Simulation summary

compound; case; method; remark; median energy of its other sites above the most stable [eV]
excess hydrogen atom in a-Ir45Ta55; mean across supercells; r2SCAN on a learned potential's geometries; "a learned potential made the glass; too high, as those sites weren't relaxed in DFT"; 0.90